At the hybrid DFT (HSE06) level, an As-for-P substitution in P14Sr3 (#14) (atomic position 4e: 0.43, 0.55, 0.82) shows a transition level above valence band (+2/0) of 0.23 eV and a transition level below conduction band (+2/0) of 2.31 eV.
According to r²SCAN with HSE06 band edges, a P-for-Si substitution in La4O8Si (#62) has a transition level above valence band (+1/-1) of 4.31 eV and a transition level below conduction band (+1/-1) of 1.39 eV.
According to r²SCAN with HSE06 band edges, a La-for-Sr substitution in strontium pyrovanadate (Sr2V2O7) (#12) has a transition level above valence band (+1/0) of 4.03 eV and a transition level below conduction band (+1/0) of 0.86 eV.
At the r²SCAN with HSE06 band edges level, Al on B's site in beta-B2O3 (Cmc21) shows a transition level above valence band (0/-4) of 7.23 eV and a transition level below conduction band (0/-4) of 3.40 eV.
At the r²SCAN+rVV10 with HSE06 band edges level, a Ba interstitial in rock-salt barium sulfide (remark: further charges may be stable) shows a transition level above valence band (+2/+1) of 2.91 eV and a transition level below conduction band (+2/+1) of 0.21 eV.
At the PBE0 level, C on Si's site next to interstitial Cu in α-quartz SiO2 (P3221) (remark: the host may rearrange around C_Si–Cu_i(-1); C_Si–Cu_i can rearrange into a lower defect) shows a transition level above valence band (0/-1) of 5.59 eV.
At the hybrid DFT (HSE06) level, a F interstitial paired with an Y-for-Ca substitution in calcium fluoride (CaF2) (#225) (remark: the host may rearrange around Y_Ca–F_i(-1); the host may rearrange around Y_Ca–F_i(-2)) shows a transition level above valence band (-1/-2) of 9.27 eV and a transition level below conduction band (-1/-2) of 0.18 eV.
At the r²SCAN with HSE06 band edges level, a Tb-for-Zr substitution in tetragonal zirconium dioxide (remark: 4f levels left out) shows a transition level above valence band (+1/-1) of 1.11 eV and a transition level below conduction band (+1/-1) of 4.60 eV.